We ran HSE on potassium sulfocyanate (Pnma, No. 62) and found that its computed band gap is 5.33 eV. We ran r²SCAN on Cu2 Si2 Th1 (I4/mmm, No. 139) and found that its computed band gap is 0.00 eV.